First-principles data

At the r2SCAN level, a neutral Ge monovacancy (v(Ge)) (next to 2 Ge and 8 Ta) in tantalum vanadium germanide Ta₄VGe₃ (space group C2/c) (cell size N_atoms = 32) shows a density of states within about 0.4 eV of the Fermi level of 0.530 states/eV per atom.
At the optB86b-vdW level, the magnesium cobalt gallium carbide MgCo₆GaC₂ (space group Fm3̄m) shows a density of states within about 0.4 eV of the Fermi level of 0.884 states/eV per atom, a spin polarisation near the Fermi level of -11.55 % and a largest spin moment on one atom of 0.191 μB.
At the PBEsol level, V3Mn2Al2 (space group R-3m) shows a density of states within about 0.4 eV of the Fermi level of 0.783 states/eV per atom, a spin polarisation near the Fermi level of -20.87 % and a largest spin moment on one atom of 0.707 μB.
At the HSE06 level, a neutral Ti monovacancy (V(Ti)) in lanthanum titanium antimonide LaTiSb₂ (space group P4/nmm) (cell size N_atoms = 32) shows a density of states within about 0.4 eV of the Fermi level of 0.514 states/eV per atom.